First-principles data

[r2SCAN+rVV10] polar Pca2₁ Hf₀.₅Zr₀.₅O₂ with cation-site fractions of 6.25% Sr and 12.5% Nb, stress-free, one quasi-random Hf13Zr13Nb4Sr2O64 cell, single domain, axis 1 the long one and 3 along the polarization as counted from fluorite (remark: not checked against measurements): d33 piezoelectric coefficient = -0.7 pm/V, d31 piezoelectric coefficient = -4.9 pm/V, d32 piezoelectric coefficient = -4.1 pm/V, d15 piezoelectric coefficient = -2.1 pm/V, d24 piezoelectric coefficient = 12.7 pm/V, clamped-film piezoelectric coefficient d33,f along c = -3.32 pm/V
[r²SCAN] polar Pca2₁ ZrO₂ with cation-site fractions of 6.25% Mg and 12.5% Nb, stress-free, one quasi-random Zr26Nb4Mg2O64 cell, single domain, axis 1 the long one and 3 along the polarization as counted from fluorite (remark: not checked against measurements): d33 piezoelectric coefficient = -2.0 pm/V, d31 piezoelectric coefficient = -8.4 pm/V, d32 piezoelectric coefficient = -3.0 pm/V, d15 piezoelectric coefficient = -5.8 pm/V, d24 piezoelectric coefficient = 10.2 pm/V, clamped-film piezoelectric coefficient d33,f along c = -4.66 pm/V
[HSE] polar orthorhombic (Pca21) HfO₂ with La on 12.5% of the cation sites and compensating vacancies on 3.12% of the O sites, with the dopants filling adjacent cation planes in turn, normal to the polar phase's b axis, stress-free, Hf28La4O62 cell, single domain, axis 1 the long one and 3 along the polarization as counted from fluorite (remark: not checked against measurements): d33 piezoelectric coefficient = -2.4 pm/V, d31 piezoelectric coefficient = -4.4 pm/V, d32 piezoelectric coefficient = -2.0 pm/V, d15 piezoelectric coefficient = -6.2 pm/V, d24 piezoelectric coefficient = 3.6 pm/V, clamped-film piezoelectric coefficient d33,f along c = -4.15 pm/V
[r²SCAN] wurtzite GaN alloyed with Nd at 33.3% of the cation sites, stress-free, one quasi-random Ga32Nd16N48 cell, single domain (remark: the same calculation in r2SCAN+rVV10 missed its lab check): d33 piezoelectric coefficient = 11.3 pm/V, d31 piezoelectric coefficient = -6.3 pm/V, d15 piezoelectric coefficient = -9.6 pm/V, clamped-film piezoelectric coefficient d33,f along c = 5.28 pm/V
[LDA] polar orthorhombic (Pca21) Hf0.25Zr0.75O2 with Gd on 6.25% of the cation sites and compensating vacancies on 1.56% of the O sites, stress-free, one quasi-random Zr23Hf7Gd2O63 cell, single domain, axis 1 the long one and 3 along the polarization as counted from fluorite (remark: not checked against measurements): d33 piezoelectric coefficient = -3.6 pm/V, d31 piezoelectric coefficient = 0.1 pm/V, d32 piezoelectric coefficient = -3.1 pm/V, d15 piezoelectric coefficient = -1.3 pm/V, d24 piezoelectric coefficient = 8.8 pm/V, clamped-film piezoelectric coefficient d33,f along c = -4.61 pm/V